Simulation summary

| crystal | symmetry | system | method | migration barrier for Cu by vacancies along the easiest path, by a learned potential [eV] |
|---|---|---|---|---|
| CuGePSe | R3m | ion: Cu, by: vacancy, directions: 1 | a learned potential (on structures that it relaxed and DFT didn't) | 0.98 |